Calculated properties

ωB97M-V without VV10//ωB97X-D3(BJ) run on gaseous TeH(NiPr2), name: (diisopropylamido)hydridotellurium finished: permanent dipole moment = 1.09 D
ωB97X-D3(BJ) run on gaseous Sn(CH3)3(PH2) finished: total dipole moment = 1.58 D
ωB97X-D3(BJ) run on gaseous Ta(OH)4I finished: total dipole moment = 1.51 D
ωB97X-D3(BJ) run on gaseous Sn(C2H5)2 finished: total dipole moment = 0.60 D
ωB97X-D3(BJ) run on gaseous Ru(CH2CHCH2)2(SiH3)2 finished: total dipole moment = 3.54 D
rev-vdW-DF2 run on gaseous Ti(C5H4tBu)(C5H7N2)Cl2 (C5H7N2 has SMILES Cc1cc(C)[n-]n1), from the crystal with space group P-1, 2 formula units per primitive cell finished: permanent dipole moment = 5.40 D, harmonic wavenumber of the lowest-frequency vibrational mode = 16 cm^-1, d_avg(Ti–Cl) = 2.272 Å, d_avg(Ti–N) = 2.037 Å, d_avg(Ti–C) = 2.380 Å
ωB97X-D3(BJ) run on gaseous RuH(SiCl3)(C6H6) finished: total dipole moment = 5.35 D
ωB97X-D3(BJ) run on gaseous Al(NHSi(OSiH3)3)(CH3)2 finished: total dipole moment = 0.85 D
rev-vdW-DF2 run on gaseous Fe(C8H13O3)3 (C8H13O3 has SMILES CC([O-])=CC(=O)OC(C)(C)C), from the crystal with space group P21/c, 4 formula units per primitive cell finished: permanent dipole moment = 3.37 D, d_avg(Fe–O) = 2.024 Å
ωB97M-V without VV10//ωB97X-D3(BJ) run on gaseous YPhCl2, name: dichloro(phenyl)yttrium finished: permanent dipole moment = 3.54 D
ωB97X-D3(BJ) run on gaseous H2S finished: total dipole moment = 1.16 D
ωB97X-D3(BJ) run on gaseous In(CH3CH(CH3)O)(CH3)2 finished: total dipole moment = 2.25 D
ωB97X-D3(BJ) run on gaseous NiH(CH3)(PF3)3 (remark: a species has a lower, rearranged form) finished: total dipole moment = 0.16 D
ωB97X-D3(BJ) run on gaseous W(CH3)Br4 finished: total dipole moment = 1.63 D
ωB97X-D3(BJ) run on gaseous Ti(NH2)F3 finished: total dipole moment = 2.88 D
ωB97X-D3(BJ) run on gaseous Mo(CH3)4Cl finished: total dipole moment = 1.08 D
ωB97X-D3(BJ) run on gaseous Ta(CH3CH2O)F4 finished: total dipole moment = 4.43 D
ωB97X-D3(BJ) run on gaseous Pt(CH2CHCH2)(CH3CH2O) finished: total dipole moment = 2.88 D
ωB97X-D3(BJ) run on gaseous Zr(CH3)2F2 finished: total dipole moment = 1.36 D
ωB97X-D3(BJ) run on gaseous Sn(CH3CH(CH3)O)Cl3 finished: total dipole moment = 2.36 D
ωB97M-V without VV10//ωB97X-D3(BJ) run on gaseous Co(CF3)(CO)4, name: tetracarbonyl(trifluoromethyl)cobalt finished: permanent dipole moment = 3.53 D
ωB97X-D3(BJ) run on gaseous RhH(CH3O)Cl(PF3) finished: total dipole moment = 3.12 D
rev-vdW-DF2 run on gaseous FeC15H38N4Si2, the monomer of Fe2(C9H20N3)2(hmds)2 (C9H20N3 has SMILES CCN(CC)C(=[N-])N(CC)CC), from the crystal with space group P-1, 2 formula units per primitive cell (remark: the crystal's bond lengths may be wrong, to judge by measurements) finished: permanent dipole moment = 4.06 D
ωB97M-V without VV10//ωB97X-D3(BJ) run on gaseous LaH(OEt)2, name: diethoxohydridolanthanum finished: permanent dipole moment = 4.41 D
ωB97X-D3(BJ) run on gaseous GeH(NH2)3 finished: total dipole moment = 1.08 D
ωB97X-D3(BJ) run on gaseous Hf(NH2)3F finished: total dipole moment = 2.06 D
ωB97X-D3(BJ) run on gaseous RhH(C2H4)2(acac)F, acac: acetylacetonate finished: total dipole moment = 4.37 D
ωB97M-V without VV10//ωB97X-D3(BJ) run on gaseous Pd(OH)(Me-amd), name: (N,N'-dimethylacetamidinato)(hydroxo)palladium finished: permanent dipole moment = 4.93 D
ωB97X-D3(BJ) run on gaseous RhH(C2H5)I(CO)3 finished: total dipole moment = 4.23 D
ωB97X-D3(BJ) run on gaseous Ta(CH3S)I4 finished: total dipole moment = 1.86 D
ωB97M-V without VV10//ωB97X-D3(BJ) run on gaseous ZrH(iPr)3, name: hydridotriisopropylzirconium finished: permanent dipole moment = 2.37 D
rev-vdW-DF2 run on gaseous Na4(C8H6F6NO)4 (C8H6F6NO has SMILES C=CCN=C(C=C([O-])C(F)(F)F)C(F)(F)F), from the crystal with space group P21/c, 4 formula units per primitive cell, an ordered model of a disordered crystal finished: permanent dipole moment = 0.02 D, d_avg(Na–F) = 2.527 Å, d_avg(Na–N) = 2.397 Å, d_avg(Na–O) = 2.357 Å, mean bridged Na-Na distance = 3.399 Å